DFT results

Crystal	Space group	System	Theory	Result
AuAg2Sn	I-4m2, no. 119	-	r2SCAN+rVV10	density of states within about 0.2 eV of the Fermi level 0.215 states/eV per atom; mean Fermi velocity 10.39 10⁵ m/s
SrSc2O4	Cmcm, no. 63	Pb_Sc, on 1 of 12 sublattice sites	r²SCAN	substitution energy 7.92 eV